Calculated properties

[DFT (LDA)] monoclinic (P21/c) HfO2 with Y on 6.25% of the cation sites and Nb on 6.25% of the cation sites, stress-free, one quasi-random Hf28Y2Nb2O64 cell (remark: not checked against measurements): energy relative to the polar orthorhombic Pca2_1 phase = -41.6 meV per formula unit
[DFT (PBEsol)] antipolar orthorhombic (Pbca) HfO2 with Al on 6.25% of the cation sites and compensating vacancies on 1.56% of the O sites, with the dopants filling adjacent cation planes in turn, normal to the polar phase's b axis, stress-free, Hf30Al2O63 cell (remark: not checked against measurements): energy relative to the polar orthorhombic Pca2_1 phase = -3.2 meV per formula unit
[DFT (r2SCAN)] tetragonal (P42/nmc) ZrO2 co-doped with Y on 3.12% and Sc on 3.12% of the cation sites, with compensating vacancies on 1.56% of the O sites, stress-free, one quasi-random Zr30YScO63 cell (remark: the same calculation in r2SCAN+rVV10 missed its lab check): energy relative to the polar orthorhombic Pca2_1 phase = 7.2 meV per formula unit
[DFT (PBEsol)] monoclinic (P21/c) ZrO2 with Al on 9.38% of the cation sites and V on 9.38% of the cation sites, stress-free, one quasi-random Zr26Al3V3O64 cell (remark: not checked against measurements; the polar phase is strongly distorted): energy relative to the polar orthorhombic Pca2_1 phase = -51.2 meV per formula unit
[HSE06 on r2SCAN+rVV10 geometries] Pb-substituted Pbca ZrO2 (antipolar orthorhombic), Pb/(all cations) = 9.38%, compensating O vacancy site fraction = 4.69%, stress-free, one quasi-random Zr29Pb3O61 cell (remark: not checked against measurements): energy relative to the polar orthorhombic Pca2_1 phase = -0.5 meV per formula unit
[DFT (r2SCAN)] B-substituted m-phase HfO2 (P21/c) with a B cation fraction of 12.5% and a compensating O-vacancy fraction of 3.12%, stress-free, one quasi-random Hf28B4O62 cell (remark: not checked against measurements): energy relative to the polar orthorhombic Pca2_1 phase = -75.8 meV per formula unit
[r2SCAN+rVV10] tetragonal P42/nmc ZrO2 with Gd substituting 12.5% of the cation sites and charge-compensating vacancies on 3.12% of the O sites, stress-free, one quasi-random Zr28Gd4O62 cell (remark: this method missed its lab check; a more distorted form of the stress-free polar phase is lower): energy relative to the polar orthorhombic Pca2_1 phase = -54.9 meV per formula unit
[DFT (PBEsol)] Be-substituted m-phase Hf0.5Zr0.5O2 (P21/c) with a Be cation fraction of 6.25% and a compensating O-vacancy fraction of 3.12%, stress-free, one quasi-random Hf15Zr15Be2O62 cell (remark: not checked against measurements): energy relative to the polar orthorhombic Pca2_1 phase = -50.5 meV per formula unit
[DFT (LDA)] Sc-substituted Pbca HfO2 (antipolar orthorhombic), Sc/(all cations) = 18.8%, compensating O vacancy site fraction = 4.69%, stress-free, one quasi-random Hf26Sc6O61 cell (remark: not checked against measurements; the polar phase is strongly distorted; a more distorted form of the stress-free polar phase is lower): energy relative to the polar orthorhombic Pca2_1 phase = -7.9 meV per formula unit
[HSE06 on r2SCAN+rVV10 geometries] Ba-doped orthorhombic Pbcn HfO2 with 6.25% of cation sites doped and charge-compensating O vacancies on 3.12% of O sites, stress-free, one quasi-random Hf30Ba2O62 cell (remark: not checked against measurements): energy relative to the polar orthorhombic Pca2_1 phase = 24.6 meV per formula unit
[HSE06 on r2SCAN+rVV10 geometries] monoclinic (P21/c) Hf0.5Zr0.5O2 with Sc on 12.5% of the cation sites and Ta on 12.5% of the cation sites, stress-free, one quasi-random Hf12Zr12Sc4Ta4O64 cell (remark: not checked against measurements): energy relative to the polar orthorhombic Pca2_1 phase = -66.1 meV per formula unit
[HSE06 on r2SCAN+rVV10 geometries] non-polar orthorhombic (Pbcn) HfO2 with Al on 6.25% of the cation sites, compensating vacancies on 1.56% of the O sites and uncompensated vacancies on 1.56% of the O sites, stress-free, one quasi-random Hf30Al2O62 cell (remark: not checked against measurements): energy relative to the polar orthorhombic Pca2_1 phase = 15.2 meV per formula unit